gas-phase reaction Al(C2H5)2(hfac) → Al(C2H5)2 + hfac, hfac: hexafluoroacetylacetonate by a collision-limit estimate on ωB97M(2)//PBE0-D3(BJ) with Lindemann falloff (remark: not checked against measurements) => log10(k<sub>max</sub> / s⁻¹) at 300 °C in 100 Pa N<sub>2</sub>, with k<sub>max</sub> an upper bound on the rate constant -31.6
gas-phase reaction SiCl4 → SiCl3 + Cl by a collision-limit estimate on r2SCAN-D4//PBE0-D3(BJ) with Lindemann falloff (remark: not checked against measurements) => log10(k<sub>max</sub> / s⁻¹) at 300 °C in 100 Pa N<sub>2</sub>, with k<sub>max</sub> an upper bound on the rate constant -23.5
gas-phase reaction MoOI4 → MoI4 + O by a collision-limit estimate on ωB97M(2)//PBE0-D3(BJ) with Lindemann falloff (remark: not checked against measurements) => log10(k<sub>max</sub> / s⁻¹) at 300 °C in 100 Pa N<sub>2</sub>, with k<sub>max</sub> an upper bound on the rate constant -25.6
gas-phase reaction Al(N(CH3)2)Br2 → AlBr2 + N(CH3)2 by a collision-limit estimate on PBE0-D3(BJ) with Lindemann falloff (remark: not checked against measurements) => log10(k<sub>max</sub> / s⁻¹) at 300 °C in 100 Pa N<sub>2</sub>, with k<sub>max</sub> an upper bound on the rate constant -13.1
the gas-phase reaction AlHBr2 → AlHBr + Br by a collision-limit estimate on ωB97M(2)//PBE0-D3(BJ) with Lindemann falloff (remark: not checked against measurements) => log10(k<sub>max</sub> / s⁻¹) at 300 °C in 100 Pa N<sub>2</sub>, with k<sub>max</sub> an upper bound on the rate constant -25.3
gas-phase reaction OCHNCO → NCHO + CO by a collision-limit estimate on PBE0-D3(BJ) with Lindemann falloff (remark: not checked against measurements; the products need a change of spin) => log10(k<sub>max</sub> / s⁻¹) at 300 °C in 100 Pa N<sub>2</sub>, with k<sub>max</sub> an upper bound on the rate constant -18.5
gas-phase reaction AlH2(CH3CH(CH3)O) → AlH(CH3CH(CH3)O) + H by a collision-limit estimate on PBE0-D3(BJ) with Lindemann falloff (remark: not checked against measurements) => log10(k<sub>max</sub> / s⁻¹) at 300 °C in 100 Pa N<sub>2</sub>, with k<sub>max</sub> an upper bound on the rate constant -13.6
gas-phase reaction Al(MeCp)I2 → AlI2 + MeCp by a collision-limit estimate on CCSD(T)//PBE0-D3(BJ) with Lindemann falloff (remark: not checked against measurements) => log10(k<sub>max</sub> / s⁻¹) at 300 °C in 100 Pa N<sub>2</sub>, with k<sub>max</sub> an upper bound on the rate constant -9.4